When P on Si's site next to a vacancy of N in beta-Si3N4 in P63/m (charge -3, spin 1/2, on the N site with 3 Si at a mean 1.74 Å, about Cs symmetry, nucleus: N with 2 Si at 1.62 to 1.63 Å, 2.75 Å from the atom with the most spin) is calculated with HSE06 hybrid DFT (remark: its atoms moved far from the named sites), the ¹⁴N principal hyperfine coupling constant (smallest in magnitude) is 41.2 MHz, the ¹⁴N A-tensor eigenvalue of intermediate magnitude is 41.5 MHz, the ¹⁴N hyperfine A-tensor eigenvalue with the largest absolute value is 58.0 MHz and the core spin-polarisation contribution to the ¹⁴N Fermi contact term is -4.84 MHz.

When H_i in wurtzite GaN (charge 0, spin 1/2, about C3v symmetry, nucleus: N with 4 Ga at 1.94 to 1.95 Å, 5.18 Å from the atom with the most spin, mean of 3 alike) is calculated with HSE06 hybrid DFT (remark: this charge is never the stable one), the ¹⁴N principal hyperfine coupling constant (smallest in magnitude) is 1.73 MHz, the ¹⁴N A-tensor eigenvalue of intermediate magnitude is 1.75 MHz, the ¹⁴N hyperfine A-tensor eigenvalue with the largest absolute value is 2.74 MHz and the core spin-polarisation contribution to the ¹⁴N Fermi contact term is -0.28 MHz.

When V_O in sinoite (Si2N2O) (charge +1, spin 1/2, about Cs symmetry, nucleus: N with 3 Si at 1.70 to 1.75 Å, 1.7 Å from the atom with the most spin, mean of 2 alike) is calculated with HSE06 hybrid DFT (remark: this charge is never the stable one), the ¹⁴N principal hyperfine coupling constant (smallest in magnitude) is 14.1 MHz, the ¹⁴N A-tensor eigenvalue of intermediate magnitude is 14.3 MHz, the ¹⁴N hyperfine A-tensor eigenvalue with the largest absolute value is 22.0 MHz and the core spin-polarisation contribution to the ¹⁴N Fermi contact term is -2.22 MHz.

We ran HSE06 hybrid DFT on N_i in BN in F-43m, #216 (charge 0, spin 1/2, about D2 symmetry, nucleus: N with 4 B at 1.53 to 1.58 Å, 2.24 Å from the atom with the most spin, mean of 4 alike) and found that its ¹⁴N principal hyperfine coupling constant (smallest in magnitude) is 8.95 MHz, its ¹⁴N A-tensor eigenvalue of intermediate magnitude is 9.01 MHz, its ¹⁴N hyperfine A-tensor eigenvalue with the largest absolute value is 15.6 MHz and its core spin-polarisation contribution to the ¹⁴N Fermi contact term is -1.81 MHz.

We ran HSE06 hybrid DFT on a vacancy of Al next to interstitial H in wurtzite AlN in P63mc (charge 0, spin 1, about Cs symmetry, nucleus: N with 3 Al at 1.87 to 1.89 Å, with the most spin, mean of 2 alike) and found that its ¹⁴N principal hyperfine coupling constant (smallest in magnitude) is -3.18 MHz, its ¹⁴N A-tensor eigenvalue of intermediate magnitude is -3.48 MHz, its ¹⁴N hyperfine A-tensor eigenvalue with the largest absolute value is 48.9 MHz and its core spin-polarisation contribution to the ¹⁴N Fermi contact term is -17.4 MHz.